Computed values

According to r2SCAN, Cu7Zn9 in Pm-3m has a contrast of the reflectance between polarisations at 633 nm of 0 points and a redness a* less yellowness b* of 33.6.
At the r2SCAN level, Mg3Al2Si3O12 in Ia-3d shows an energy of formation of -3.11 eV per atom. In experiments on Mg3Al2Si3O12 (Ia-3d), the formation enthalpy is -6285 kJ/mol (pyrope, 298.15 K).